DFT results

According to ωB97M-V without VV10//ωB97X-D3(BJ), gaseous TaF4(NiPr2) (name: (diisopropylamido)tetrafluorotantalum) (remark: not checked against measurements) has a mean static electronic polarizability of 17.9 Å³.